Computed values

1. amorphous InGaZnO_x (In/Ga/Zn molar ratio 1/2/1), Ga atom (bonded to 4 O; 2.46 Å from the defect) at an O vacancy (charge +2; the missing O was bonded to 3 Ga; nearest metals Ga at 2.5 Å, Ga at 2.6 Å, Ga at 2.8 Å, Zn at 3.5 Å and Ga at 3.6 Å): LAK on r2SCAN geometries (remark: such values missed their lab check; a learned potential made the glass; includes a lasting rearrangement of the glass) ⁷¹Ga quadrupole coupling C_Q (eQV_zz/h) 22.6 MHz
2. gaseous diethoxy(methyl)silane (SiHMe(OEt)2), C atom (bonded to 2 H, O and C; one of 2 alike), single molecule in vacuum: r2SCAN on r2SCAN+rVV10 geometries Q_Bader of C (ground state) 0.55 e, Bader charge on core-ionised C, counting the hole's positive charge -0.58 e
3. CH3CCH adsorbed on the TiSi2 (131) facet terminated by silicon and titanium (C54 structure, a axis shortest, c axis longest): optB88-vdW//rev-vdW-DF2 (remark: the same calculation in rev-vdW-DF2 missed its lab check) Ead (negative = bound) -2.75 eV, formation energy relative to CH4(g) and H2(g) 2.02 eV
4. clean TiN(100) surface, reaction [C2H3O2]* + Mo(PhEt)2 → [C2H3O2]Mo(PhEt)* + PhEt (Mo(PhEt)2 = bis(ethylbenzene)molybdenum) at a full inhibitor layer of acetic acid (bound by AcOH → C2H3O2* + ½ H2; 5.6 per nm²), cell footprint 1.78 nm²: r2SCAN+rVV10 (remark: a spectator ligand has slipped on or left its metal; an unconfirmed saddle) reacting Mo-O distance at the transition state 2.96 Å, shortest reacting Mo–C distance at the TS (of 6) 2.21 Å, d(Mo–C)_TS, longest of 6 reacting pairs 3.30 Å
5. isolated system of two neutral krypton atoms, lowest-energy electronic solution found, classical scattering integral over the repulsive part of the pair potential, energy as ECM: scalar-relativistic MP2 (remark: the same calculation in r2SCAN missed its lab check on noble gases' repulsion below 80 eV) elastic momentum-transfer cross section Qm at 100 eV 5.15 Å², elastic momentum-transfer cross section Qm at 300 eV 2.96 Å², elastic momentum-transfer cross section Qm at 1000 eV 1.51 Å²
6. W(110) (clean surface), ordered monolayer of the thiol C2H6S (R-SH → RS* + ½ H2, R = ethyl), 4.72 molecules/nm², 1 per cell: r2SCAN+rVV10 on rev-vdW-DF2 geometries (remark: not checked against measurements) reaction energy per molecule relative to the uncoated surface and gas-phase molecules (negative = favorable) -2.68 eV, substrate workfunction (WF) before SAM deposition 5.02 eV
7. Zn at the coincidence interface of Ru(0001) with Si-terminated 3C-SiC(111), one solute atom per 0.76 nm², matched at 4:3 surface cells, rotated by 30°, SiC strained by 1.4% and 1.4%: PBEsol (remark: the same calculation in r2SCAN missed its lab check; an idealized interface, with no sites tried inside the SiC; includes a transfer of charge that parted faces wouldn't have) solute-induced change in the work of separation per solute atom in the Rice-Wang model, solute on the SiC side after fracture (negative = embrittling) -1.08 eV
8. gaseous Co(C14H24N2)(C5H5) (C14H24N2 has SMILES C(C=NC1CCCCC1)=NC1CCCCC1), from the crystal with space group P-1, 2 formula units per primitive cell: rev-vdW-DF2 dipole moment 0.87 D, lowest vibrational frequency in the harmonic approximation 13 cm-1, ⟨Co–N⟩ 1.855 Å, ⟨Co–C⟩ 2.055 Å
9. hydroxylated monoclinic HfO2(-111) with 2.3 terminal and 2.3 bridging OH/nm², reaction O-Hf(NEtMe)3* + O3 → O-Hf(NEtMe)2(NMeCHMe-OOOH)* (oxidant's insertion; following O-H* + Hf(NEtMe)4 → O-Hf(NEtMe)3* + HNEtMe; the grafted Hf is bonded to two O of the surface), cell cross-section 1.31 nm² parallel to the surface: transition-state theory on r2SCAN+rVV10 (remark: not checked against measurements; a barrierless path may exist; a higher saddle may lie on the way; a lower path may exist; a spin crossing wasn't calculated; one determinant describes ozone poorly) log10 k (s⁻¹) for barrier crossing starting from an intermediate, 100 °C 1.9, log10 k (s⁻¹) for barrier crossing starting from an intermediate, 200 °C 4.1, log10 k (s⁻¹) for barrier crossing starting from an intermediate, 300 °C 5.5, log10 k (s⁻¹) for barrier crossing starting from an intermediate, 400 °C 6.5
10. Ge_Ga at the 180° domain wall parallel to (10-10) in hexagonal wurtzite GaN, IDB* (zigzag) domain wall, total defect charge q = +1, one per 99 Å² of wall area, no bowing or kinks during wall motion: PBEsol on r2SCAN+rVV10 geometries (remark: not checked against measurements; uncorrected for its images' field, which can attract the wall) Eb (wall step through the defect, easier direction) 3.372 eV, ΔE‡ of the domain-wall step through the defect, harder direction 3.504 eV, overall DW propagation barrier across the defect site (easier direction) 3.435 eV, largest overall uphill energy for the domain wall to get past the defect, harder of the two directions 3.504 eV
11. adsorbed CH3NC(CH3)NCH2 on Sc–Si-terminated ScSi(010) (lattice constants ordered c < a < b): detailed balance with unit sticking on r2SCAN+rVV10//rev-vdW-DF2 (remark: the same calculation in rev-vdW-DF2 missed its lab check on binding energies; the program warned about an electronic state) common logarithm of the desorption rate coefficient k_des in s⁻¹ at 200 °C -18.3, common logarithm of the desorption rate coefficient k_des in s⁻¹ at 300 °C -11.9, common logarithm of the desorption rate coefficient k_des in s⁻¹ at 400 °C -7.4
12. Si0.5Ge0.5(100), with OH on each dimer's Si and H on its Ge, on alternate sides of the row, band of the Si-O stretch of OH bonded to Si (mixed with the motion of the slab's own bonds; bend of OH bonded to Si; the higher in wavenumber of 2 such; one mode per cell), cell covering 1.2 square nanometres: PBEsol (remark: one random arrangement of the alloy) bond length averaged over the stretching bonds 1.670 Å
13. melt-quenched amorphous InGaZnO4 (quench rate 270 K/ps), In atom (bonded to 5 O; to 6 O without the defect; 2.54 Å from the defect) at an O vacancy (charge 0; the missing O was bonded to 2 In and 1 Ga; nearest metals Ga at 1.7 Å, In at 2.0 Å, In at 2.5 Å, Zn at 2.9 Å and In at 3.0 Å): HSE06 on r2SCAN geometries (remark: such values missed their lab check, which had only other elements; a learned potential made the glass) ¹¹⁵In quadrupolar coupling constant C_Q 289 MHz
14. aqueous acid–base equilibrium [Zn(C2O4)(H2O)4] ⇌ [Zn(C2O4)(OH)(H2O)2]⁻ + H⁺ + H2O, ligand, in any protonation state: oxalate: PBE0-D3(BJ)/SMD//B3LYP-D4 with 12 explicit outer waters (remark: the same calculation in ωB97M-V/SMD missed its lab check; the method's mean absolute error on like measurements is 2.2 log units) acidity constant pK_a at 25 °C 6.2
15. homogeneous gas reaction in which PtCl2(CO) oxidatively adds CH3OH to afford PtH(CH3O)Cl2(CO): transition-state theory with Eckart tunneling on r2SCAN-D4//ωB97X-D3(BJ) (remark: the same calculation in ωB97M-V missed its lab check on rates; may be far slower at low pressure; the pair may be trapped as a complex) log10 k at 100 °C (high-pressure limit, k in cm³ molecule⁻¹ s⁻¹) -20.7, log10 k at 200 °C (high-pressure limit, k in cm³ molecule⁻¹ s⁻¹) -19.4, log10 k at 300 °C (high-pressure limit, k in cm³ molecule⁻¹ s⁻¹) -18.4, log10 k at 400 °C (high-pressure limit, k in cm³ molecule⁻¹ s⁻¹) -17.8
16. Ru (P63/mmc, hexagonal), substitutional Al on the Ru site at the maximum of the generalized stacking fault energy (GSFE) curve for 1/3[1-100] slip on the (0001) plane: r²SCAN (remark: not checked against measurements; the reference site may not be converged) segregation energy at the site closest to the fault plane (negative = bound) -0.515 eV, change in fault energy per 1% of sites, estimated for a dilute random solid solution -18.4 mJ/m²
17. one Na atom adsorbed on 4% biaxially tensile-strained free-standing pristine monolayer 1H-MoS2: RPBE on r2SCAN+rVV10 geometries (remark: not checked against measurements) barrier to cross the sheet from its landing position 5.74 eV
18. reaction Si2H6* → SiH3SiH2* + H* on Ni/Si-terminated NiSi(111) precovered with 1.9 acac per nm², 1.54 nm² cell, acac: acetylacetonate: harmonic transition-state theory on RPBE//rev-vdW-DF2 (remark: getting through the layer probably has a higher barrier; no saddle, as the path falls straight to the products; the reactant is unbound in this method, so this means little) lg(k_fwd/s⁻¹) at 200 °C 6.7, lg(k_fwd/s⁻¹) at 300 °C 7.5, lg(k_fwd/s⁻¹) at 400 °C 8.0
19. 2H-MoS2, O at the S position, μi = μi(pure element) for every species: HSE06 (remark: not checked against measurements) defect formation energy at mid-gap -0.93 eV, ground-state defect charge for EF − EV = Eg/2 0.00 e, defect formation energy at the valence band maximum (q = 0) -0.93 eV
20. one Hf atom on free-standing monolayer 1T-HfS2 with one S vacancy in the upper face: HSE06+rVV10 on r2SCAN+rVV10 geometries (remark: not checked against measurements) Eb(top→bottom) through the sheet, referenced to the landing site 2.44 eV, Ea for penetration of the sheet from below, from the landing site 2.85 eV
21. zinc-blende GaSb, Ta at the Ga position, μi = μi(pure element) for every species: r2SCAN+rVV10 with HSE06 band edges (remark: an unsure finite-size correction; not checked against measurements) defect formation energy at mid-gap 2.77 eV, ground-state defect charge for EF − EV = Eg/2 0.00 e
22. Ca-substituted Ruddlesden-Popper Sr3Ti2O7 (4 Ca on Sr sites per 2 f.u.), lowest arrangement found, stress-free, space group Cmc21, the ideal Ruddlesden-Popper cell's axes a ≤ b, single domain at 0 K and fixed strain: LDA (remark: the same calculation in r2SCAN+rVV10 missed its lab check; the cell is polar, so this may be a frozen ferroelectric's response) secant permittivity along b between ±1 MV/cm 75.9, induced polarization along b at 1 MV/cm (stiffer sense) 5.40 μC cm⁻², ESD at 1 MV/cm along b (stiffer bias polarity) 2.57 J/cm³, P_ind along b at 1 MV/cm (softer field polarity) 7.86 μC cm⁻², stored energy density at 1 MV/cm along the b axis for the softer field polarity 4.22 J/cm³
23. amorphous SiO2 with 4.1 OH/nm², reaction OH* + APTES → C9H22NO3Si* + H2O (APTES = (3-aminopropyl)triethoxysilane), lateral cell area 1.45 nm², under 10 Pa of gas: transition-state theory on HSE06-D3(BJ)//r2SCAN+rVV10 (remark: r2SCAN+rVV10 missed its lab check on sticking probabilities; a lower path may exist; one patch of a glass that a learned potential made; the slab has a lower form; with estimated vibrations) log₁₀ of the net reaction rate per surface site (s⁻¹) at 150 °C, side reactions ignored -8.0, log₁₀ of the net reaction rate per surface site (s⁻¹) at 250 °C, side reactions ignored -5.0, log₁₀ of the net reaction rate per surface site (s⁻¹) at 350 °C, side reactions ignored -4.9, log₁₀ of the net reaction rate per surface site (s⁻¹) at 450 °C, side reactions ignored -4.8
24. fully strained In0.5Al0.5As on (001) In0.5Ga0.5As, As atom (bonded to 2 Al at 2.48 Å and 2 In at 2.62 Å; 2.2 Å into the In0.5Al0.5As from the interface) in a stack: HSE06 ΔSCF (remark: atoms' shifts narrowly missed their lab check; one small model of the interface; the alloy is an ordered stand-in; includes this model's interface dipole) As 3d core-level shift with respect to the mean binding energy in the In0.5Ga0.5As interior -0.05 eV
25. silicon–germanium neutral-atom pair in isolation, lowest electronic state found, relative to the separated-atom limit: scalar-relativistic CCSD(T) (remark: not checked against measurements) interaction energy ΔE_int at 0.2 Å 8531.3 eV, interaction energy ΔE_int at 0.25 Å 5341.1 eV, interaction energy ΔE_int at 0.3 Å 3484.6 eV, interaction energy ΔE_int at 0.35 Å 2348.6 eV, interaction energy ΔE_int at 0.4 Å 1642.3 eV, interaction energy ΔE_int at 0.45 Å 1190.3 eV
26. gas-phase reaction Zr(NMe2)3(NiPr2) → Zr(NMe2)3 + NiPr2: a collision-limit estimate on PBE0-D3(BJ) (remark: not checked against measurements) log10 of the upper-bound first-order rate constant (s⁻¹) in the high-pressure limit at 200 °C -18.7, log10 of the upper-bound first-order rate constant (s⁻¹) in the high-pressure limit at 300 °C -11.9, log10 of the upper-bound first-order rate constant (s⁻¹) in the high-pressure limit at 400 °C -7.1
27. single Cl-for-O substitution in an amorphous oxide with cation composition In:Ga:Zn = 2:3:1, charge -1, as a chloride ion, with two electrons trapped near it, with Cl bonded to In at 2.53 Å: r²SCAN (remark: a learned potential made the glass; the ion has left its site, so it's more like an interstitial near a neutral vacancy) highest harmonic frequency from a partial Hessian of the defect atoms only 234 cm-1, net atomic charge of that Cl from Bader analysis -0.68 e
28. 4H-SiC, N–F defect pair (N_i–F_C), 4H polytype, charge +1, spin 1/2, on the hexagonal site of C, about Cs symmetry, nucleus: Si with 3 C at 1.85 to 1.89 Å and 1 N at 1.86 Å, 1.86 Å from the atom with the most spin, mean of 2 alike: HSE06 (remark: a lower, rearranged state exists; the isotropic part lacks core polarization) A_iso(²⁹Si) 3.01 MHz, ²⁹Si dipolar hyperfine coupling T (A∥ = a_iso + 2T) -0.66 MHz
29. hexagonal GaN, Mg–B defect pair (Mg_Ga–B_Ga), charge -1, C1 symmetry, local vibrational mode: the 8th highest of 8, in a phonon gap: r²SCAN inclination to the c axis of the motion of the boron atom in the defect 42 degrees
30. bare β-Si3N4(0001), B atom (in BCl2; bonded to 2 Cl, and to N of the surface) of reacted BCl3 (split into BCl2 (on N and Si) and Cl (on Si)), coverage 0.67 per nm²: PBEsol ΔSCF on r2SCAN+rVV10 geometries (remark: its lab check passed, but had no case like this; the surface is metastable, as it has a lower form; other products may be lower; less sure, as electrons probably drifted into a level that the hole pulls down) B 1s core-electron binding energy (CEBE) from the adsorbate-free substrate's vacuum level on a scale anchored to one measured line 198.69 eV
31. amorphous InGaZnO_x (In/Ga/Zn molar ratio 10/1/1), O atom (bonded to 3 In; 2.87 Å from the defect) at an O vacancy holding one H (charge +1; as H on metal; the missing O was bonded to 3 In; nearest metals In at 1.8 Å, In at 2.2 Å, In at 2.3 Å, In at 3.2 Å and In at 3.6 Å): r²SCAN (remark: such values missed their lab check; a learned potential made the glass) electric quadrupole coupling constant C_Q of the O-17 nucleus 4.14 MHz, electric field gradient asymmetry parameter 0.71
32. Ca2Pd2In (C2/c), r2SCAN structure, axes b < c < a: LAK + Boltzmann transport with a constant mean free path (remark: not checked against measurements) relative resistivity change in a transverse magnetic field (orbital effect, averaged over three axes, B times mean free path of 100 T nm) 3.1 %, relative resistivity change in a transverse magnetic field (orbital effect, averaged over three axes, B times mean free path of 1000 T nm) 56 %, orbital Δρ∥/ρ0 averaged over three axes at Bℓ = 100 T·nm 1.8 %, orbital Δρ∥/ρ0 averaged over three axes at Bℓ = 1000 T·nm 33 %